DFT results

PBEsol predicts that Ti2V2Mn (space group I4/mmm) has a wavenumber of the lowest-lying optical phonon at the Brillouin zone centre (negative if imaginary) of 80.49 cm^-1.